Simulation summary

atomic oxygen on the bare Pd(111) surface (coverage 0.95 per nm²) was studied in vdW-DF2, where its minimum O-Pd distance between adsorbate O and surface Pd equals 2.03 Å.